DFT results

CuBSe2(010) slab (Pna21, No. 33), 3.7 Å thick layer
functional: N12-SX
calculated band-gap energy: 2.08 eV

La2Ni3PtSi4 (P-4m2, No. 115)
functional: HISS
calculated band-gap energy: 0.00 eV

Cs2AgCuBr6(100) slab (I4/mmm, No. 139), 3.7 Å thick layer
functional: DFT-PBEsol
calculated band-gap energy: 0.26 eV

Fe4Ir, (110)-oriented film, film thickness ~9 Å, {310}-oriented with respect to the parent cubic axes, Mo in place of the outermost Fe
functional: PBEsol+DMFT
calculated band-gap energy: 0.00 eV

SrHN (Pnma), (001) surface, 11.1 Å film
functional: vdW-DF-cx
calculated band-gap energy: 0.86 eV

TaPtSe3Te (Cm, No. 8), isolated sheet, 1-layer
functional: HSE06+D3(BJ)
calculated band-gap energy: 0.00 eV

La4Hf3 (I4/mmm)
functional: DFT-HSE06
calculated band-gap energy: 0.00 eV

MgLaPt4Al2(11-20) slab (R-3m, No. 166), 4.3 Å thick layer
functional: DFT-r2SCAN
calculated band-gap energy: 0.00 eV